First-principles data

[r²SCAN shifted to the HSE06 gap] PrSiBO₅ (space group P3₁, trigonal) (remark: 4f levels left out): direct absorption edge (α = 1 μm⁻¹) = 7.46 eV, calculated absorption onset relative to the band gap = 0.27 eV, direct absorption edge (α = 10 μm⁻¹) = 7.85 eV, coefficient of direct absorption for 589 nm light = 0.00 per μm, η_max of an ideal 0.5 μm thick solar cell (direct transitions only) = 0.0 %
[DFT (r2SCAN)] VSrCsO₄ (space group P2₁/m, monoclinic): electron DOS mass mde = 4.1 m_e, effective DOS Nc (T = 300 K) = 2.1e+20 per cm³, energy separation between the two lowest conduction bands = 0.02 eV, effective mass of holes = 16 m_e, hole density-of-states effective mass = 18 m_e, 300 K effective density of valence-band states NV = 1.9e+21 per cm³
[DFT (r2SCAN)] MgAg4Zn8 (space group Pmm2): CIE L* = 84, CIELAB red-green coordinate a* = 6, CIELAB b* = -3, CIE 1976 a,b chroma = 6
[r²SCAN+SOC] NiSr₂H₄ (space group Pmmn, orthorhombic): hole-band spin splitting = 0.00 meV, VB spin-splitting coefficient α = 0.00 eV Å, magnitude of the conduction-band spin splitting = 0.00 meV, SOC-induced spin-splitting parameter α (conduction band) = 0.00 eV Å
[DFT (r2SCAN)] WPaK₂O₆ (space group Fm3̄m, cubic): density of states at the Fermi level with spin-orbit coupling = 0.41 per eV per atom
[DFT (r2SCAN)] InZnNbMg (space group Pmmm, orthorhombic): DOS at EF = 0.30 per eV per atom
[r²SCAN+U] Fe₃La₂CaO₉ (space group Pnma, orthorhombic): average electron effective mass = 0.90 m_e
[hybrid DFT (HSE06)] C₁₀H₁₀Cl₄N₆Zn (space group Cmc2₁, orthorhombic): calculated band gap = 4.29 eV
[DFT (r2SCAN)] PdHoAs (space group Pnma, orthorhombic): C11 = 168 GPa, C12 = 82.8 GPa, C13 = 68.7 GPa, C22 = 198 GPa, C23 = 101 GPa, C33 = 209 GPa
[r²SCAN+rVV10] RhKTe₂ (space group P3̄m1, trigonal): volume per atom = 27.7 Å3/atom
[DFT (r2SCAN)] InZn₁₀Ca (space group Pmmm, orthorhombic): In NQCC (absolute value) = 127 MHz, highest ν_NQR(In) = 20.4 MHz
[DFT (r2SCAN)] KInC₂O₆ (space group R3̄, rhombohedral): hole effective mass in the ab plane = 3.9 m_e, mh* along c = 43 m_e
[r²SCAN+rVV10] AsS₅Cl (space group P1, triclinic): principal EFG component Vzz at the As site = -22.4 ×10²¹ V/m², EFG asymmetry (As) = 0.70, As NQCC (absolute value) = 169 MHz, highest ν_NQR(As) = 91.1 MHz, principal EFG component Vzz at the Cl site = 25.7 ×10²¹ V/m², EFG asymmetry (Cl) = 0.02
[DFT (r2SCAN)] Mo₄Nb₃Ta₂ (space group P3̄m1, trigonal): partial DOS of Ta 5d states at EF per eV and Ta atom = 0.43, partial DOS of Nb 4d states at EF per eV and Nb atom = 0.52, partial DOS of Mo 4d states at EF per eV and Mo atom = 0.55
[DFT (r2SCAN)] Y2IrAl (space group P21/m): ħω_p = 3.10 eV, RMS Fermi velocity = 3.56 ×10⁵ m/s, bulk resistivity × electron mean free path = 19.6 ×10⁻¹⁶ Ω m², lowest Drude plasma frequency = 2.47 eV, maximum plasma frequency = 4.01 eV, ρ × λ (best axis) = 12.5 ×10⁻¹⁶ Ω m²
[DFT (r2SCAN)] GdCu2ScO4 (space group P-3m1): average electron effective mass = 1.40 m_e
[DFT (r2SCAN)] CoAl6Ge2 (space group P-62m): optical absorption per unit volume of a small spherical particle in water between 400 and 700 nm = 6.4 μm²/μm³, optical absorption per unit volume of a small spherical particle in water between 700 and 1350 nm = 3.1 μm²/μm³
[DFT (r2SCAN)] Sc₂₀Si₁₂C (space group P2/m, monoclinic): elastic shear modulus = 76.4 GPa, modulus of elasticity = 180 GPa, Poisson coefficient = 0.18, crystal density = 3.28 g/cc, K = 90.8 GPa, universal elastic anisotropy (AU) = 0.13
[DFT (r2SCAN)] PbZn₅Pr₂ (space group Cmcm, orthorhombic): DOS at EF = 0.41 per eV per atom
[DFT (r2SCAN)] InIrLa (space group C2/m, monoclinic): real part of the dielectric function at 633 nm = 3.9, ε″(633 nm) = 18
[DFT (r2SCAN)] Sc5NiZn4 (space group P4/mmm): Sc–Ni nearest-neighbor distance = 2.77 Å, Sc–Zn nearest-neighbor distance = 2.87 Å
[hybrid DFT (HSE06)] Cs2Mg(SeO3)2 (space group R-3m): calculated minimum direct energy gap = 6.02 eV, bandgap calculated with spin–orbit coupling (SOC) = 6.00 eV
[DFT (r2SCAN)] RuK₂Te₃O₁₂ (space group R3̄m, rhombohedral), Ru-99 Mossbauer data: Ru Mössbauer isomer shift with respect to ruthenium metal = -0.21 mm/s, quadrupole coupling eQV_zz at the Ru site = -1.17 mm/s, principal EFG component Vzz at the Ru site = -15.1 ×10²¹ V/m², EFG asymmetry (Ru) = 0.00
[r²SCAN+U] PuInK₂Br₆ (space group P2₁/c, monoclinic): magnetisation μ0M = 0.16 T
[DFT (r2SCAN)] SnTi₄N₂Se (space group P6̄m2, hexagonal): avg. Bader vol. (Ti) = 9.6 Å3, avg. Bader vol. (Sn) = 26.5 Å3, avg. Bader vol. (N) = 12.2 Å3, avg. Bader vol. (Se) = 21.2 Å3
[DFT (r2SCAN)] BiYbBa₂O₆ (space group R3̄, rhombohedral): crystal density = 8.03 g/cc
[DFT (r2SCAN)] Ti2FeCoSb2 (space group R3m): elastic shear modulus = 71.5 GPa, modulus of elasticity = 181 GPa, Poisson coefficient = 0.27, crystal density = 7.28 g/cc, K = 129 GPa, universal elastic anisotropy (AU) = 0.04
[DFT (r2SCAN)] La₄O₄Te₃ (space group Amm2, orthorhombic): average electron effective mass = 0.29 m_e
[DFT (r2SCAN)] Cm₆TeO₁₂ (space group R3̄, rhombohedral): hydrostatic pressure coefficient of the energy gap = -4.5 meV/GPa, calculated change in band gap per unit volumetric strain = 0.63 eV, calculated change in the smallest direct energy gap per unit volumetric strain = 0.55 eV, logarithmic derivative of the magnetic moment with respect to volume = 0.06, K = 139 GPa
[r²SCAN+rVV10] Hf₂AsS₂ (space group R3̄m, rhombohedral): occupied S 3p band center relative to the Fermi level = -4.06 eV
[DFT (r2SCAN)] Al₂IrCoFe₂Hf₂ (space group P4̄m2, tetragonal): enthalpy of formation = -0.53 eV/atom
[hybrid DFT (HSE06)] UTl₄O₅ (space group I4/m, tetragonal): calculated minimum direct energy gap = 2.77 eV, bandgap calculated with spin–orbit coupling (SOC) = 2.32 eV, calculated direct band gap with SOC = 2.60 eV